Simulation summary

Calculations on a silver atom occupying an yttrium lattice site in rhombohedral YOF [R-3m] with DD-RSH-CAM (remark: less sure for a partly filled d or f shell; the host's gap may be too wide) yield a transition level ε(0/-1) measured from the VBM of 2.62 eV, a transition level ε(0/-1) measured down from the CBM of 5.91 eV, a transition level ε(-1/-2) measured from the VBM of 3.52 eV and a transition level ε(-1/-2) measured down from the CBM of 5.00 eV.

With r2SCAN meta-GGA, we obtain for Pt on Ga's site in zinc-blende GaP [F-43m] (net spin 1 μB at charge 0 and 0 μB at charge -1) (remark: the spin is unsure; this method missed its lab check) a transition level ε(0/-1) measured from the VBM of 0.74 eV and a transition level ε(0/-1) measured down from the CBM of 1.11 eV.

Calculations on Ti on Si's site next to interstitial H in β-Si3N4 [P63/m] (in its lowest form at each charge) with HSE06 hybrid DFT (remark: not checked against measurements) yield a transition level ε(+1/0) measured from the VBM of 2.76 eV, a pressure dependence of the (+1/0) level above EV, d(ET − EV)/dP of 10 meV/GPa and a shift per unit pressure of the (+1/0) trap depth measured from the conduction band edge, EC − ET of 4 meV/GPa.

Calculations on an osmium atom occupying a tin lattice site in rutile SnO₂ [P4₂/mnm] (spin magnetic moments of 3 and 2 μB in charge states +1 and 0, respectively) with DD-r2SCAN yield a transition level ε(+1/0) measured from the VBM of 2.69 eV and a transition level ε(+1/0) measured down from the CBM of 1.29 eV.